Computed values

According to HSE06 hybrid DFT, Ta on Hf's site near the interface of monoclinic HfO2(001) on amorphous SiO2 (site bonded to 7 O atoms, 1.0 Å on the monoclinic HfO2 side of interface 2) (remark: one site in one model; this method missed its lab check) has an isotropic hyperfine coupling constant A_iso of the 181Ta nucleus with the most spin density, charge state -1 of -307.2 MHz.